According to DFT (r2SCAN), Y3Ni2Ga9 (space group Immm) has an elastic tensor component C11 of 193 GPa, an elastic tensor component C12 of 57.6 GPa, an elastic tensor component C13 of 55.4 GPa, an elastic tensor component C22 of 143 GPa, an elastic tensor component C23 of 52.0 GPa and an elastic tensor component C33 of 188 GPa. According to r2SCAN+rVV10, C16H8Ag2F6N2O4 (space group #15) has an elastic tensor component C44 of 10.0 GPa, an elastic tensor component C55 of 5.8 GPa, an elastic tensor component C66 of 8.1 GPa, an elastic tensor component C15 of 5.7 GPa, an elastic tensor component C25 of 1.1 GPa and an elastic tensor component C35 of 2.5 GPa. At the DFT (r2SCAN) level, bismuth sesquioxide (Bi2O3) (space group #14) shows an elastic tensor component C44 of 37.9 GPa, an elastic tensor component C55 of 28.1 GPa, an elastic tensor component C66 of 28.2 GPa, an elastic tensor component C15 of 2.1 GPa, an elastic tensor component C25 of 3.3 GPa and an elastic tensor component C35 of -3.0 GPa. At the DFT (r2SCAN) level, O12 Os3 Rb2 U1 (space group #5) shows an elastic tensor component C46 of 7.2 GPa. At the DFT (r2SCAN) level, BaZnOS (space group Pca21) shows an elastic tensor component C11 of 138 GPa, an elastic tensor component C12 of 12.4 GPa, an elastic tensor component C13 of 25.8 GPa, an elastic tensor component C22 of 75.9 GPa, an elastic tensor component C23 of -6.2 GPa and an elastic tensor component C33 of 154 GPa. According to DFT (r2SCAN), Al1 Ti2 Zn5 (space group #55) has an elastic tensor component C11 of 221 GPa, an elastic tensor component C12 of 40.8 GPa, an elastic tensor component C13 of 82.5 GPa, an elastic tensor component C22 of 219 GPa, an elastic tensor component C23 of 83.7 GPa and an elastic tensor component C33 of 179 GPa. At the DFT (r2SCAN) level, Ca2 In1 O6 Sb1 (space group #12) shows an elastic tensor component C46 of -2.4 GPa. According to r2SCAN+rVV10, Ta3Se2 (space group Aem2) has an elastic tensor component C44 of 60.7 GPa, an elastic tensor component C55 of 67.2 GPa and an elastic tensor component C66 of 58.1 GPa. At the r2SCAN+rVV10 level, Ag5 Sr1 Te4 (space group #71) shows an elastic tensor component C11 of 77.5 GPa, an elastic tensor component C12 of 55.9 GPa, an elastic tensor component C13 of 26.8 GPa, an elastic tensor component C22 of 76.5 GPa, an elastic tensor component C23 of 35.8 GPa and an elastic tensor component C33 of 44.5 GPa. According to DFT (r2SCAN), Cu1 Eu1 S3 Tm1 (space group #63) (remark: elastically unstable) has an elastic tensor component C11 of 152 GPa, an elastic tensor component C12 of 41.4 GPa, an elastic tensor component C13 of 28.1 GPa, an elastic tensor component C22 of 99.0 GPa, an elastic tensor component C23 of 34.2 GPa and an elastic tensor component C33 of 122 GPa. According to r2SCAN+rVV10, Al1 N1 Pr3 (space group #221) has an elastic tensor component C11 of 170 GPa, an elastic tensor component C12 of 35.8 GPa and an elastic tensor component C44 of 49.7 GPa. According to DFT (r2SCAN), B5 Ir2 Pt1 W2 (space group #44) has an elastic tensor component C44 of 145 GPa, an elastic tensor component C55 of 164 GPa and an elastic tensor component C66 of 162 GPa.